Simulation summary

PdV2O6 (No. 2)
functional: r2SCAN
electronic permittivity: 8.07
lowest optical vibration: 128 cm⁻¹
highest vibration at Γ, with the longitudinal shift: 902 cm⁻¹
largest principal refractive index: 3.08
largest principal Born charge of V: 6.94 e

Na2TiO3 (No. 12)
functional: HSE06
electronic permittivity: 3.64
lowest optical vibration at Γ: -52 cm⁻¹
highest vibration at Γ, with the longitudinal shift: 705 cm⁻¹

SnGeTe2 (No. 160)
functional: r2SCAN
electronic permittivity: 40.03

CsNb2O5F (Cc)
functional: r2SCAN
electronic permittivity: 4.17
lowest optical vibration at Γ: 11 cm⁻¹
highest vibration at Γ, with the longitudinal shift: 916 cm⁻¹
mean frequency of the polar vibrations: 14 cm⁻¹